Calculated properties

With rev-vdW-DF2, we obtain for an adatom of I on free-standing monolayer h-BN (remark: not checked against measurements) a binding energy of the free neutral atom to the sheet (positive if bound) of 0.41 eV.
Calculations on titanium adatom on a free-standing trigonal-prismatic (2H) MoSe₂ monolayer with rev-vdW-DF2 (remark: not checked against measurements) yield a binding energy of the free neutral atom to the sheet (positive if bound) of 3.47 eV.
With DFT-HSE06, we obtain for freestanding 1T-ZrSe₂ monolayer with one Cl adatom (remark: depends on the cell's size; not checked against measurements) a binding energy of the free neutral atom to the sheet (positive if bound) of 1.03 eV.
With rev-vdW-DF2, we obtain for fluorine adatom on a free-standing trigonal-prismatic (2H) WSe₂ monolayer (remark: not checked against measurements) a binding energy of the free neutral atom to the sheet (positive if bound) of 1.92 eV.
Calculations on an adatom of S on the S face on free-standing monolayer MoSSe (Janus 2H) with rev-vdW-DF2 (remark: not checked against measurements) yield a binding energy of the free neutral atom to the sheet (positive if bound) of 2.13 eV.
With r²SCAN+rVV10, we obtain for chromium adatom on a free-standing trigonal-prismatic (2H) WS₂ monolayer (remark: not checked against measurements) a binding energy of the free neutral atom to the sheet (positive if bound) of 1.05 eV.
Calculations on free-standing monolayer phosphorene with an Al adatom with DFT-HSE06 (remark: not checked against measurements) yield a binding energy of the free neutral atom to the sheet (positive if bound) of 1.76 eV.
Calculations on the H interstitial embedded within the layer of free-standing monolayer InSe with DFT-HSE06 (remark: not checked against measurements) yield a binding energy of the free neutral atom to the sheet (positive if bound) of 0.72 eV.
Calculations on freestanding 1T-HfS₂ monolayer with one Cl adatom with DFT-HSE06 (remark: not checked against measurements) yield a binding energy of the free neutral atom to the sheet (positive if bound) of 0.49 eV.
Calculations on tungsten adatom on a free-standing trigonal-prismatic (2H) MoTe₂ monolayer with DFT-HSE06 (remark: the same atoms are lower as another defect; not checked against measurements) yield a binding energy of the free neutral atom to the sheet (positive if bound) of 1.09 eV.
With r²SCAN+rVV10, we obtain for Fe interstitial impurity inside a free-standing trigonal-prismatic (2H) MoS₂ monolayer (remark: the same atoms are lower as another defect; not checked against measurements) a binding energy of the free neutral atom to the sheet (positive if bound) of -0.30 eV.
Calculations on the N interstitial embedded within the layer of free-standing monolayer MoSi₂N₄ with rev-vdW-DF2 (remark: the same atoms are lower as another defect; not checked against measurements) yield a binding energy of the free neutral atom to the sheet (positive if bound) of -0.42 eV.
Calculations on the hydrogen adatom defect on an unsupported buckled honeycomb arsenic monolayer with DFT-HSE06 (remark: not checked against measurements) yield a binding energy of the free neutral atom to the sheet (positive if bound) of 1.16 eV.
With r²SCAN+rVV10, we obtain for Au adsorbed on free-standing single-layer SnO (remark: not checked against measurements) a binding energy of the free neutral atom to the sheet (positive if bound) of 2.06 eV.
Calculations on an adatom of S on free-standing monolayer GaS with rev-vdW-DF2 (remark: the same atoms are lower as another defect; not checked against measurements) yield a binding energy of the free neutral atom to the sheet (positive if bound) of 1.73 eV.
With rev-vdW-DF2, we obtain for an adatom of H on free-standing monolayer 2H-WTe2 (remark: the same atoms are lower as another defect; not checked against measurements) a binding energy of the free neutral atom to the sheet (positive if bound) of 0.75 eV.